When hydrogen trapped by the titanium vacancy in orthorhombic titanium monosilicide (space group #62) is calculated with PBEsol on rescaled r2SCAN geometries (remark: not checked against measurements), the log10 of the vacancies per host atom needed to trap half of the H (100 °C) is -3.8, the log10 of the vacancies per host atom needed to trap half of the H (400 °C) is -2.3 and the log10 of the vacancies per host atom needed to trap half of the H (800 °C) is -1.6.

We ran r2SCAN meta-GGA on a Zn atom (bonded to 3 O; 3.82 Å from the defect) at an O vacancy (charge +2; the missing O was bonded to 3 In and 1 Ga; nearest metals In at 2.0 Å, Ga at 2.2 Å, In at 2.4 Å, In at 2.8 Å and Zn at 3.5 Å) in low-density a-InGaZnO$_4$ model with ρ = 4.75 g·cm⁻³ (remark: such values missed their lab check; a learned potential made the glass) and found that its quadrupole coupling C_Q of ⁶⁷Zn is -45.7 MHz and its field-gradient asymmetry η is 0.88.

When Ge on N's site in free-standing monolayer h-BN is calculated with rev-vdW-DF2 (remark: depends on the cell's size; a lower bound, as the guest's own compounds aren't counted; not checked against measurements), the formation energy when neutral (B-rich, with Ge from diamond-structure Ge) is 5.06 eV and the formation energy when neutral (N-rich, with Ge from diamond-structure Ge) is 7.61 eV.

When Pca21-phase Hf$_{0.5}$Zr$_{0.5}$O$_2$ doped with 12.5% Gd and 6.25% Ti (cation-site basis) and containing 3.12% compensating O vacancies (O-site basis) (zero stress, single Hf$_{13}$Zr$_{13}$Gd$_4$Ti$_2$O$_{62}$ SQS, homogeneous polarization switching via Pbcm, O ions crossing the cation planes) is calculated with DFT (PBEsol) (remark: not checked against measurements; the polar phase is strongly distorted), the switching barrier is 139.0 meV per formula unit, the energy of the reversed state relative to the start, with the dopants left in place is 39.9 meV per formula unit and the spontaneous polarization (half the charge switched along c) is 69.9 μC/cm².

When N_O in amorphous In-Ga oxide (In:Ga = 3:1) (first shell of the O site before the defect is introduced: Ga at 1.85 Å, In at 2.17, 2.31 and 2.32 Å) is calculated with r2SCAN meta-GGA (remark: a learned potential made the glass; not checked against measurements, and a related check on crystals missed; a single hole may be bound too weakly; one site in one model; includes a lasting rearrangement of the glass), the effective correlation energy U is -0.06 eV.

We ran r2SCAN+rVV10+SOC on V_Pt in free-standing monolayer 1T-PtS$_2$ (remark: an unsure charge correction; such values missed their lab check) and found that its transition level above valence band (-1/-2) is 2.55 eV, its transition level below conduction band (-1/-2) is -0.54 eV and its transition level relative to the vacuum level (-1/-2) is -4.05 eV.

We ran rev-vdW-DF2 on the decomposition of adsorbed Si(CH$_3$)(OC(CH$_3$)(CHC(CH$_3$)(O))) to adsorbed SiOC(CH$_3$)(CHC(CH$_3$)(O)) and adsorbed CH$_3$ on Ir(111) and found that its C-Si distance in the transition state (breaking bond) is 2.57 Å, its magnitude of the transition state's imaginary frequency (rigid slab) is 104 cm-1, its net Bader charge on the adsorbate in the transition state is 0.79 e and its zero-point correction to the forward barrier is -0.02 eV.

We ran rev-vdW-DF2 on Cl on O's site in free-standing monolayer BiOCl (remark: the same atoms are lower as another defect; such values missed their lab check) and found that its transition level above valence band (+1/0) is 2.71 eV, its transition level below conduction band (+1/0) is 0.04 eV, its transition level relative to the vacuum level (+1/0) is -4.95 eV, its transition level above valence band (0/-1) is 2.88 eV, its transition level below conduction band (0/-1) is -0.12 eV and its transition level relative to the vacuum level (0/-1) is -4.78 eV.

When a Rh dopant on an Al site in α-alumina (space group #167) is calculated with r2SCAN meta-GGA, the Bader charge of the Rh atom (defect charge -4) is -0.90 e.

When the gas-phase dissociative ionization e⁻ + PhEt → Ph + C2H5⁺ + 2 e⁻ (parent molecule: ethylbenzene) is calculated with CCSD(T)//ωB97X-D3(BJ), the thermochemical threshold energy at 0 K is 12.44 eV.

We ran rev-vdW-DF2 on solid Cr(C8H10)(CO)3 (C8H10 has SMILES Cc1cccc(C)c1) (molecular crystal, space group P21/m, 2 formula units per primitive cell) and found that its mean Cr-C bond length is 2.095 Å, its shortest intermolecular C-H contact is 2.58 Å, its shortest intermolecular O-H contact is 2.34 Å, its shortest intermolecular O-C contact is 3.19 Å and its shortest intermolecular Cr-C contact is 4.18 Å.

When an Au dopant on an In site in indium phosphide (neutral charge state, spin moment 2 μ$_B$, defect density 1×10²⁰ cm⁻³) is calculated with PBEsol (partly with r2SCAN force constants) + T-matrix and Boltzmann transport (remark: the same calculation in r2SCAN missed its lab check; leaves out scattering by the defect's spin or reorientation; from a small supercell, whose images affect the defect strongly; sensitive to a small gap between the defect's levels), the lattice thermal conductivity at 200 K is 17.9 W/(m K), the lattice thermal conductivity at 400 K is 11.1 W/(m K) and the lattice thermal conductivity at 600 K is 8.05 W/(m K).

When the cleavage of chain-like *C6 into *CCCCC and *C on the Al-terminated (100) facet of RuAl (chain-C6: a chain of bare carbon atoms) is calculated with harmonic transition-state theory on RPBE//rev-vdW-DF2, the log10 of the forward rate constant in s⁻¹ (200 °C) is -9.3, the log10 of the forward rate constant in s⁻¹ (300 °C) is -5.6, the log10 of the forward rate constant in s⁻¹ (400 °C) is -3.0 and the log10 of the backward rate constant in s⁻¹ (300 °C, per site at unit coverages) is -0.6.

We ran B3LYP-D4/C-PCM on the Si(OSiH$_3$)$_2$(CH$_3$)-OSiH$_3$ + H2O reaction (aqueous, NH$_3$-assisted, Si-O cleavage, low-k OSG cluster model) (extra explicit waters: 3, etchant: 1 M, mechanism: associative) (remark: this method missed its lab check) and found that its Gibbs energy rise at 25 °C (between the two points that set ωB97M-V's barrier) is 83.6 kJ/mol.

We ran r2SCAN meta-GGA on the complex formed by the H interstitial and an O dopant on a C site in 4H-silicon carbide (space group #186) (4H polytype, charge +1, C1 symmetry, local vibrational mode: the highest of 4, mainly a stretch of Si-H) (remark: the structure may be metastable in r2SCAN; rough, as the stretch pulls hard on its neighbours) and found that its harmonic wavenumber is 2210 cm-1 and its harmonic wavenumber (D in place of the defect's H) is 1584 cm-1.

When the Cl interstitial in 2H-molybdenum diselenide is calculated with DD-RSH-CAM (remark: a lower state may be missing; this method missed its lab check), the highest stable charge is 1 e and the lowest stable charge is -1 e.

When a surface O atom (bonded to 2 Hf, and to Hf of the adsorbate; accepting an H bond from O; 0.6 Å below the adsorbate-free surface's top heavy atom) beside intact adsorbed HfBr4 on hydroxylated monoclinic HfO2(-111), with 2.3 terminal OH and 2.3 bridging OH per nm² (coverage 0.76 per nm²) is calculated with PBEsol ΔSCF on r2SCAN+rVV10 geometries (remark: its lab check passed, but had no case like this; at best metastable, as a reacted form is lower; a bond of the surface opens), the core-level O 1s binding energy (from the vacuum level of the adsorbate-free surface, calibrated to one measured line) is 535.71 eV and the core-level O 1s binding-energy shift (relative to the substrate's own line) is 0.36 eV.

We ran RPBE ΔSCF on r2SCAN+rVV10 geometries on a C atom (bonded to 3 H and C) of intact adsorbed HexSH on (2×2)-O/Ru(0001) (0.25 ML, hcp hollow) (adsorbed at an areal density of 0.99/nm²) (remark: its lab check passed, but had no case like this) and found that its core-level C 1s binding energy (from the Fermi level, calibrated to one measured line) is 284.21 eV.

We ran r2SCAN+rVV10 on SiMe4 adsorbed on TiN(111), with a full layer of NH in the places of the next N (coverage 1.08 per nm², intact) (remark: an idealized termination) and found that its deformation energy of the surface is 0.01 eV, its deformation energy of the adsorbate is 0.00 eV, its interaction energy of the deformed adsorbate and surface is -0.46 eV and its nonlocal dispersion term of the adsorption energy is -0.34 eV.

We ran rev-vdW-DF2 on the reaction HCO* → CO* + H* on Co(0001) (remark: this method missed its lab check; the saddle is mainly another motion than the bond's breaking) and found that its activation barrier from the adsorbed reactant is 0.18 eV.

We ran ωB97M-V/SMD//B3LYP-D4 on the sixth intermediate in the aqueous cleavage of the Si-N bond of Si(NH2)2F-N(SiH3)2 (a cluster model of silicon nitride) by water (helped by H3PO4) (3 further explicit waters, etchant at 1 mol/L, associative path; at this point: adduct) and found that its Si-N Wiberg bond order (bond to the leaving group) is 0.44, its intrinsic atomic orbital charge on the central Si is 1.80 e and its intrinsic atomic orbital charge on the leaving N is -1.09 e.

When the reaction MoO2Cl2* → MoOCl2* + O* on Mo(110) precovered with 10.7 O per nm² (1.12 nm² cell) is calculated with r2SCAN+rVV10//rev-vdW-DF2 (remark: the same calculation in rev-vdW-DF2 missed its lab check on clean surfaces' barriers; the layer rearranges into a higher form than its reference, and a lower one may exist; an adsorbed state may be short-lived; it may split as it lands; the layer has a lower arrangement that the search missed; the barrier may be far too high, as the path may not begin at the reactant's lowest pose), the activation barrier from the adsorbed reactant is 0.90 eV.

We ran ωB97M-V/SMD//B3LYP-D4 with no outer waters on aqueous [VOF3(H2O)]⁻ (distorted trigonal bipyramidal, doublet) and found that its Wiberg bond order from V to F is 0.52, its Wiberg bond order from V to oxo is 1.91 and its Wiberg bond order from V to water is 0.28.

We ran rev-vdW-DF2 on SiBr on a C54 TiSi$_2$(131) surface terminated by both Si and Ti atoms (indexed with a < b < c) (remark: some starts fell apart, so it may be short-lived) and found that its shortest bond from adsorbate Si to surface Si is 2.41 Å, its shortest bond from adsorbate Si to surface Ti is 2.56 Å, its shortest bond from adsorbate Br to surface Ti is 2.51 Å and its Si-Br bond length within the adsorbate is 2.51 Å.